According to PBEsol, triclinic CuMgGa4S8 (P1) has a formation energy of -0.70 eV/atom.